Computed values

gas-phase dissociative electron attachment e⁻ + Hf(NEtMe)3 → Hf(NEtMe)2 + NEtMe⁻; PBE0-D3(BJ)//ωB97X-D3(BJ) (remark: not checked against measurements); thermochemical threshold energy at 0 K: 3.39 eV
gas-phase electron-impact dissociative ionization e + SiH₂(OSiH₃) → SiH₂⁺ + SiH₃O + 2e; CCSD(T)//ωB97X-D3(BJ) (remark: not checked against measurements); thermochemical threshold energy at 0 K: 13.61 eV